Computed values

compound, symmetry, system, method, result
BiAlB2O6, "C2, No. 5", "Ge-for-Al substitution, 1 in 4", WC, total spin magnetic moment of the cell 1 μB; maximum local spin moment 0.556 μB
Y3AsS2, Immm, "(100) surface, 5.9 Å film", r2SCAN, mean distance to the closest neighbouring atom 2.733 Å; height difference between the highest and lowest nuclei in the film 4.407 Å; min. internuclear distance 2.641 Å
famatinite Cu3SbS4, -, "Hg-for-Cu substitution (site 1 of 2), 1 in 12", PBEsol, density of electronic states g(E) within roughly 0.4 eV on either side of the Fermi level 0.341 states/eV per atom
SnSSe, -, 2D slab, PBEsol, calculated largest gap near EF 0.816 eV; calculated HOMO-LUMO energy gap ΔEHL 0.816 eV